Calculated properties

Crystal & Case & Theory & Remark & Result \\
\hline
amorphous InGaZnO_x (In/Ga/Zn molar ratio 1/3/2) & O atom (bonded to 2 In, 1 Ga and 1 Zn at 1.94 to 2.24 Å), defect-free, melt-quenched sample 8 & LAK on r²SCAN geometries & such values missed their lab check; a learned potential made the glass & ¹⁷O quadrupole coupling constant (C_Q) -2.88 MHz \\
amorphous InGaZnO_x (In/Ga/Zn molar ratio 2/3/1) & O atom (neighbours Ga at 1.94 Å (which has 5 O), In at 2.14 Å (6 O), Zn at 2.14 Å (4 O), In at 2.17 Å (6 O); 4.0 Å from the defect) at an O vacancy holding one H (charge +1; as H on metal; the missing O was bonded to 2 Ga and 1 Zn; nearest metals Ga at 1.7 Å, Ga at 1.7 Å, Zn at 2.6 Å, Ga at 3.5 Å and Zn at 3.5 Å) & r2SCAN meta-GGA & such values missed their lab check; a learned potential made the glass; includes a lasting rearrangement of the glass & ¹⁷O quadrupole coupling constant (C_Q) -1.88 MHz; asymmetry parameter of the nuclear quadrupole interaction 0.62 \\